We ran DFT-PBEsol on the (10-10) hexagonal IrNi5 surface (P-62m) (film thickness 11.3 Å) and found that its work function is 4.78 eV.
When a Se-on-Te substitution (SeTe) in monoclinic CsAlTe2 (C2/c) (site fraction 1/24) is calculated with DFT-r2SCAN, the substitution energy is -0.69 eV.
We ran HISS on the (010) monoclinic ScHf2Zr3N6 surface (C2/m) (film thickness 9.6 Å) and found that its theoretical band gap is 0.00 eV.
When the neutral Zn vacancy (VZn) in LiNbO3-type ZnPbO3 (R3c) (40-atom supercell, elemental reference states) is calculated with MACE-MPA-0 (machine-learned potential), the formation energy is 4.67 eV.
We ran r²SCAN+D3(BJ)-ATM on tetragonal Nb2Ir2In (P4/mbm) and found that its volume is 17.3 Å³/atom.
When Ga2Al5GeSb8 (C2) (middle pair) is calculated with DFT-HSE06, the theoretical widest gap near the Fermi level is 0.639 eV and the theoretical gap between filled and empty levels is 0.000 eV.
When Ga substituting for Al (site 4 of 4) in Pt3Ni4Al7 (P4/mmm) (7.14% Ga) is calculated with N12, the density of states within about 0.4 eV of the Fermi level is 0.381 states/eV per atom.
When the (101) tetragonal Ti3TaMn2 surface (P4/mmm) (film thickness 11.3 Å) is calculated with r²SCAN+rVV10, the magnetic moment is 0.24 μB/atom.
When a (001) film of MgCu4P2 (about 9 Å thick (on the ordered crystal's own axes)) is calculated with DFT (LDA), the work function is 5.09 eV.
We ran optB88-vdW on Ta substituting for Nb (11-fold site) in Nb5Si3 (Fmmm) (1 in 20) (remark: doubtful: it includes the strain energy of another functional's geometry) and found that its substitution energy is 0.11 eV.
When the (110) surface of RhAl8 (I4/mmm) (11.9 Å film) is calculated with r²SCAN+SOC, the work function is 4.65 eV.
When V substituting for Nb (site 1 of 3) in Nb3MoAl2C2 (P3m1) (1 in 12) is calculated with N12, the substitution energy is 0.34 eV.
When a Lu-on-La substitution (LuLa) (12-fold site) in monoclinic La3PdCu3 (C2) (site fraction 1/15) is calculated with r²SCAN+D3(BJ)-ATM, the density of states within about 0.4 eV of the Fermi level is 0.768 states/eV per atom.
We ran DFT-HSE06 on the (111) surface of ZrCd3 (Pm-3m) (12.5 Å film) and found that its work function is 3.61 eV.
When a Cu-on-Pt substitution (CuPt) in C15 Laves phase BaPt2 (site fraction 1/16) is calculated with DFT-r2SCAN, the substitution energy is 1.20 eV.
We ran DFT (LDA) on orthorhombic ZrMoO4 (Cmmm) (remark: doubtful: it includes the strain energy of another functional's geometry) and found that its formation energy is -2.80 eV/atom.
When trigonal In2CAt2 (P-3m1) is calculated with r²SCAN+D3(BJ), the volume is 26.2 Å³/atom.
When neutral interstitial Cu (Cu_i) in hexagonal BaCuAs (P6_3/mmc) (24-atom supercell, elemental reference states) is calculated with DFT-r2SCAN, the formation energy is 2.26 eV.
We ran DFT-r2SCAN on a Mn-on-Sc substitution (MnSc) in tetragonal Ra2ScCuO4 (P4/mmm) (site fraction 1/4) and found that its lattice constant a is 4.141 Å, its lattice constant c is 8.093 Å, its mean distance from the doped site to its 6 nearest neighbours is 2.104 Å and its change in volume per atom is -1.480 %.
When tetragonal CaAuCuGe2 (I-4m2) is calculated with DFT-r2SCAN, the formation energy is -0.43 eV/atom.
We ran r²SCAN+SOC on the (101) TlSe-type KInS2 surface (film thickness 12.6 Å) and found that its theoretical band gap is 2.68 eV.
We ran SevenNet-0 (machine-learned potential) on As substituting for N in Zr6NO (R-3) (1 in 4) and found that its substitution energy is 2.67 eV.
When monoclinic La4Te2SeS (P2/m) is calculated with DFT-r2SCAN, the volume is 30.5 Å³/atom.
When BaAg2SiSe2Te2 (Fmm2) is calculated with PBEsol+SOC (remark: doubtful: the gap is so narrow that the bands may be inverted), the hole mass (harmonic mean over directions) is 0.396 m_e.